Ir$_{4}$Ni [#87]
functional: DFT (r2SCAN)
energy of formation: 0.01 eV per atom

CsSCN [#62]
functional: r2SCAN+rVV10
energy of formation: -0.58 eV per atom
experiment: formation enthalpy -50 kcal/mol, or -0.542 eV/atom (298 K, thiocyanate)

MgCa$_{7}$Si$_{8}$Te$_{8}$O$_{48}$ [#149]
functional: r2SCANh
energy of formation: -2.29 eV per atom

HfAgCsSe$_{3}$ [#11]
functional: r2SCAN+rVV10
energy of formation: -1.27 eV per atom